{"compound": "gaseous AlMe2(OtBu)", "system": "name: (tert-butoxo)dimethylaluminium", "method": "ωB97M-V without VV10//ωB97X-D3(BJ)", "remark": "not checked against measurements", "mean static electronic polarizability [Å³]": 15.6}
{"compound": "isolated K⁰–Ru⁰ atom pair", "system": "lowest electronic state found, relative to the separate atoms", "method": "scalar-relativistic LDA", "remark": "not checked against measurements", "interaction energy (0.25 Å apart) [eV]": 8823.5, "interaction energy (0.3 Å apart) [eV]": 5859.5, "interaction energy (0.35 Å apart) [eV]": 4028.9, "interaction energy (0.4 Å apart) [eV]": 2792.3, "interaction energy (0.45 Å apart) [eV]": 2001.9, "interaction energy (0.5 Å apart) [eV]": 1475.1}
{"compound": "the reactant complex of the gas-phase silylation RuCl2(CO)3 + Si2H6 → Ru(SiH3)Cl(CO)3 + SiH3Cl", "system": "singlet", "method": "ωB97M-V//ωB97X-D3(BJ)", "remark": "not checked against measurements", "enthalpy at 298 K relative to the separated reactants [kJ/mol]": -84.2}
{"compound": "amorphous InGaZnO4 with a low mass density of 4.75 g cm⁻³", "system": "O atom (bonded to 1 In, 1 Ga and 1 Zn at 1.81 to 2.05 Å), defect-free, quenched sample 8", "method": "LAK on r2SCAN geometries", "remark": "such values missed their lab check; a learned potential made the glass", "quadrupole coupling C_Q of ¹⁷O [MHz]": 5.55}
{"compound": "phosphosilicate glass with one P to eight Si (modelled as Si32P4O74)", "system": "one CH4 molecule, at one cell's lowest site, centred 2.77 Å from the nearest atom of the undisturbed glass, closest contact H to O 2.48 Å", "method": "PBE0-D3(BJ) on r2SCAN+rVV10 geometries", "remark": "not checked against measurements; the glass is a bond-switching model", "solution energy (from the free gas, negative if bound) [eV]": -0.10}
{"compound": "the reaction Ta(NH)Br4* → Ta(NH)Br3* + Br* on N-terminated ε-TaN(10-11)", "method": "RPBE//rev-vdW-DF2", "remark": "this method puts whole depositions too far uphill", "reaction energy (each species adsorbed separately) [eV]": -1.00}
{"compound": "the reaction CH3Br* → CH3* + Br* on Si-terminated tetragonal WSi2(112)", "method": "harmonic transition-state theory on rev-vdW-DF2", "remark": "this method missed its lab check on barriers", "log10 of the forward rate constant in s⁻¹ (200 °C)": 7.2, "log10 of the forward rate constant in s⁻¹ (300 °C)": 8.0, "log10 of the forward rate constant in s⁻¹ (400 °C)": 8.6, "log10 of the backward rate constant in s⁻¹ (300 °C, per site at unit coverages)": -12.0, "log10 of the reaction probability per collision from the gas (300 °C)": -3.2}
{"compound": "α-quartz SiO2", "space_group": "P3221", "system": "interstitial Cu, charge 0, spin 1/2, about C2 symmetry, nucleus: O with 2 Si at 1.60 to 1.71 Å, 2.5 Å from the atom with the most spin, mean of 2 alike", "method": "HSE06", "remark": "this charge is never the stable one", "isotropic ¹⁷O hyperfine coupling a [MHz]": -125, "axial ¹⁷O hyperfine coupling b (A∥ = a + 2b) [MHz]": -24.2, "quadrupole coupling eQVzz/h of ¹⁷O [MHz]": -4.66, "field-gradient asymmetry η": 0.43, "net spin on the atom (in its Voronoi cell) [electrons]": 0.153, "net s spin on the atom (in its PAW sphere) [electrons]": 0.014}
{"compound": "the aqueous conversion of [Cu(C2H6O7P2)(H2O)3] (square pyramidal, doublet, ligand bound by 2 phosphoryl O, protonated at alcohol O and phosphoryl O ×2) to [Cu(C2H6O7P2)(H2O)4] (octahedral, doublet, ligand bound by 2 phosphoryl O, protonated at alcohol O and phosphoryl O ×2)", "system": "balanced by liquid water; ligand, in any protonation state: 1-hydroxyethane-1,1-diphosphonate", "method": "LC-ωPBE-D3(BJ)/SMD//B3LYP-D4 with no outer waters", "remark": "not checked against measurements", "standard Gibbs energy change at 25 °C [kJ/mol]": 13.4}
{"compound": "copper", "space_group": "No. 225", "system": "decohesion at a (111) layer of magnesium atoms substituting for copper, 4.52 Mg per nm² or 1 per 4 primitive cells of the plane, neutral cell, cut between atomic planes 2.06 Å apart, with Mg in the crystal before cleaving", "method": "r²SCAN", "Bader charge of Mg [e]": 1.52, "shortest Mg-Cu distance [Å]": 2.527, "expansion normal to the sheet [Å]": 0.14}
{"compound": "reaction Se(CF3)2⁺(g) → Se(CF3)⁺(g) + CF3(g)", "method": "ωB97M-V//ωB97X-D3(BJ)", "remark": "not checked against measurements", "dissociation energy at 0 K [eV]": 2.56}
{"compound": "the reaction H2O* + F* → HF* + OH* on Rh(111)", "method": "optB88-vdW//rev-vdW-DF2", "remark": "the same calculation in rev-vdW-DF2 missed its lab check; a lower minimum lies just before the saddle", "activation barrier from the separately adsorbed reactants [eV]": 0.21}
{"compound": "Re lattice-matched in-plane to an Nb(110) substrate", "method": "r2SCAN+rVV10", "lower principal misfit strain (positive if stretched) (against its own hcp (0001)) [%]": -2.3, "higher principal misfit strain (positive if stretched) (against its own hcp (0001)) [%]": 19.7, "biaxial misfit strain (positive if stretched) (against bcc (110) at the same volume per atom) [%]": 7.0}
{"compound": "CH2CHCHC adsorbed on the Co/Si-terminated CoSi(100) surface", "method": "RPBE//rev-vdW-DF2", "remark": "the same calculation in rev-vdW-DF2 missed its lab check", "formation energy (against CH4(g) and H2(g)) [eV]": 5.73}
{"compound": "Σ3 (10-10) twin boundary in corundum Al2O3", "method": "r²SCAN", "radius of the largest interstitial hole, to the nearest nucleus [Å]": 1.93}
{"compound": "gas-phase reaction Sn(OEt)4 + NH3 → Sn(NH2)(OEt)3 + EtOH", "method": "PBE0-D3(BJ)", "remark": "not checked against measurements", "reaction enthalpy at 298 K [kJ/mol]": 20.9, "reaction entropy at 298 K and 1 bar [J/(mol K)]": 36}
{"compound": "SiO2 on (110)-oriented Si", "system": "Si dangling bond (backed by three Si, a centre of the Pb family) near the interface, 0.7 Å into the Si from interface 2, total charge 0, reaction: Si• + HF → Si-F + H", "method": "HISS + transition-state theory with a kT/h prefactor", "remark": "one path at one site in one model; the released atom ends up bonded, not free; an end point may not be fully relaxed; more than one step, with one saddle converged; not checked against measurements", "log10 of the zero-point-corrected reverse rate per second (at 125 °C)": 0.0, "log10 of the zero-point-corrected reverse rate per second (at 400 °C)": 5.5}
{"compound": "H interstitial in 2:2:1 (In:Ga:Zn) amorphous In-Ga-Zn oxide", "system": "168-atom sample no. 5", "method": "HSE06 + transition-state theory with r2SCAN prefactors", "remark": "a learned potential made the glass; the activation energy is too high, to judge by measurements", "activation energy of the defect's diffusivity (charge +1, 100 to 400 °C) [eV]": 1.28, "log10 of the diffusivity's Arrhenius prefactor in cm²/s (charge +1, 100 to 400 °C)": -0.8}
{"compound": "gaseous AuMe(OH2)", "method": "PBE0-D3(BJ)", "Au-C distance (centre to ligand) [Å]": 1.997, "Au-O distance (centre to ligand) [Å]": 2.228, "intrinsic atomic orbital charge on the central Au [e]": 0.20, "Bader charge on the central Au [e]": 0.05}
{"compound": "RP-structured Ca4Hf3O10", "system": "stress-free, space group P21/c, the ideal Ruddlesden-Popper cell's axes a ≤ b", "method": "r2SCAN+rVV10", "remark": "not checked against measurements; the Ruddlesden-Popper cell can't hold tilts that may lower it", "mean bond angle at the anions that join octahedra [degrees]": 146.7, "largest deviation of a cell angle from 90° [degrees]": 1.7}
{"compound": "amorphous gallium zinc oxide (Ga:Zn = 2:1 in atomic ratio) with interstitial oxygen", "system": "at a site where it rests at charge 0 as a peroxide ion, with O bonded to Zn at 1.94 Å, Ga at 2.20 Å, and O bonded to Ga at 1.90 Å, Zn at 2.00 Å, Fermi level at the conduction band minimum, against ½O2", "method": "DD-PBE0", "remark": "a learned potential made the glass; not checked against measurements, and a related check on crystals missed; one site in one model", "formation energy (charge 0) [eV]": 1.07, "formation energy (charge -2) [eV]": -2.56}
{"compound": "amorphous In2O3", "system": "O atom (bonded to 3 In; 2.75 Å from the defect) at interstitial H (charge +1; as a hydroxyl; nearest metals In at 2.7 Å, In at 2.7 Å, In at 2.7 Å, In at 2.8 Å and In at 2.9 Å)", "method": "HSE06 on r2SCAN geometries", "remark": "such values missed their lab check; a learned potential made the glass", "quadrupole coupling C_Q of ¹⁷O [MHz]": 2.49}
{"compound": "N_O in amorphous In-Zn oxide (In:Zn = 1:3)", "method": "r²SCAN", "remark": "a learned potential made the glass; not checked against measurements, and a related check on crystals missed; the sites that gave a value needn't be typical", "standard deviation over sites of the reaction energy of filling the O vacancy (from ½N2, charge 0 when empty and -1 when filled, Fermi level at the conduction band minimum) [eV]": 0.61, "standard deviation over sites of the reaction energy of filling the O vacancy (from ½N2, charge +2 when empty and -1 when filled, Fermi level at the conduction band minimum) [eV]": 0.78}
{"compound": "tantalum", "space_group": "No. 229", "system": "under a constant hydrostatic pressure of 8 GPa, in shear on (112) along [-1-11], other stresses relaxed, stress and strain counted from the hydrostatic state", "method": "RPBE", "true shear stress (at 1.4% shear strain) [GPa]": 0.86, "true shear stress (at 3.5% shear strain) [GPa]": 2.12, "true shear stress (at 7% shear strain) [GPa]": 4.05, "true shear stress (at 10.5% shear strain) [GPa]": 5.54, "true shear stress (at 14% shear strain) [GPa]": 6.31}
{"compound": "neutral hydrolysis of the Si–C bond of the SiC or SiCO model cluster Si(CH2SiH3)2F-CH2SiH3 in water", "system": "3 further explicit waters, in pure water, associative path", "method": "PBE0-D3(BJ)/SMD//B3LYP-D4", "remark": "this method missed its lab check", "Gibbs energy of the reactant complex relative to the separated reactants (25 °C) [kJ/mol]": 20.0, "Gibbs energy of the first transition state relative to the separated reactants (Si-O forms, 25 °C) [kJ/mol]": 119.3, "Gibbs energy of the first intermediate relative to the separated reactants (adduct, 25 °C) [kJ/mol]": 110.0, "Gibbs energy of the second intermediate relative to the separated reactants (adduct, 25 °C) [kJ/mol]": 109.6, "Gibbs energy of the third transition state relative to the separated reactants (Si-C breaks and 2 H transfers, 25 °C) [kJ/mol]": 177.3, "Gibbs energy of the product complex relative to the separated reactants (25 °C) [kJ/mol]": -64.9}
{"compound": "aqueous Si(OH)2F-OSi(OH)3 + HF + H3O⁺ reaction (Si–O cleavage, SiO2 cluster model)", "system": "3 further explicit waters, etchant at 1 mol/L, its parts already together, associative path", "method": "B3LYP-D4/C-PCM", "remark": "this method missed its lab check", "Gibbs energy rise at 25 °C (between the two points that set ωB97M-V's barrier) [kJ/mol]": 32.1}
{"compound": "amorphous WO3 with an OH density of 4.1 nm⁻², as a model of native W oxide", "system": "reaction OH* + BuPO3H2 → O2P(OH)Bu* + H2O (BuPO3H2 = butylphosphonic acid), 1.46 nm² cell, gas at 10 Pa", "method": "transition-state theory on optB88-vdW//r2SCAN+rVV10", "remark": "r2SCAN+rVV10 missed its lab check on sticking probabilities; an upper limit; from a constrained structure, not a true saddle; one patch of a glass that a learned potential made; with estimated vibrations", "Arrhenius activation energy of the reaction from the adsorbed state (250 °C) [eV]": 1.08, "log10 of the rate constant of the reaction from the adsorbed state in s⁻¹ (250 °C)": 1.6, "log10 of the reaction probability per collision (250 °C)": -1.5}
{"compound": "amorphous gallium zinc oxide (Ga:Zn = 1:2 in atomic ratio) with interstitial hydrogen", "system": "mean over sites", "method": "HSE06 + transition-state theory with r2SCAN prefactors", "remark": "a learned potential made the glass; not checked against measurements; in r2SCAN it would probably ionise first at some sites; a larger cell would probably lower r2SCAN's barrier at some sites", "log10 of the lowest-barrier hop's rate per second (charge -1, from H on metal to a hydroxyl, at 100 °C)": -3.4, "log10 of the lowest-barrier hop's rate per second (charge -1, from H on metal to a hydroxyl, at 250 °C)": 1.3, "log10 of the lowest-barrier hop's rate per second (charge -1, from H on metal to a hydroxyl, at 400 °C)": 4.0}
{"compound": "gaseous AlH2(hfac)", "system": "10 Pa in 100 Pa of N2, hfac: hexafluoroacetylacetonate", "method": "unimolecular rate theory on CCSD(T)//PBE0-D3(BJ)", "remark": "the same calculation in ωB97M-V missed its lab check on main-group rates", "log10 of an upper bound on the total one-step unimolecular decomposition rate in s⁻¹ (100 °C)": -21.0, "log10 of an upper bound on the total one-step unimolecular decomposition rate in s⁻¹ (200 °C)": -13.1, "log10 of an upper bound on the total one-step unimolecular decomposition rate in s⁻¹ (300 °C)": -8.0, "log10 of an upper bound on the total one-step unimolecular decomposition rate in s⁻¹ (400 °C)": -4.3, "temperature at which an upper bound on the total one-step unimolecular decomposition rate reaches 0.01 s⁻¹ [°C]": 485}
{"compound": "gaseous CuC14H25N2O, the monomer of Cu2(C14H25N2O)2 (C14H25N2O has SMILES COC(=NC1CCCCC1)[N-]C1CCCCC1)", "system": "from the crystal with space group P21/c, 2 formula units per primitive cell", "method": "rev-vdW-DF2", "dipole moment [D]": 1.13, "lowest harmonic wavenumber [cm-1]": 21}
{"compound": "tetragonal (P4mm) BaTiO3(001) sandwiched between SrO-terminated SrRuO3(001) electrodes under short-circuit conditions", "system": "13 cation planes thick, ending in TiO2, cubic perovskite SrRuO3 strained to fit the film, abrupt single-domain model", "method": "LDA on r2SCAN+rVV10 geometries", "remark": "not checked against measurements; a band edge may be pinned at the Fermi level", "out-of-plane electric field in the film (negative if it opposes the polarization) [MV/cm]": -2.0}
{"compound": "gaseous ZrCl4", "system": "10 Pa in 100 Pa of N2", "method": "unimolecular rate theory on PBE0-D3(BJ)", "remark": "the same calculation in ωB97M-V missed its lab check on main-group rates", "log10 of an upper bound on the total one-step unimolecular decomposition rate in s⁻¹ (100 °C)": -48.9, "log10 of an upper bound on the total one-step unimolecular decomposition rate in s⁻¹ (200 °C)": -35.0, "log10 of an upper bound on the total one-step unimolecular decomposition rate in s⁻¹ (300 °C)": -26.1, "log10 of an upper bound on the total one-step unimolecular decomposition rate in s⁻¹ (400 °C)": -19.9}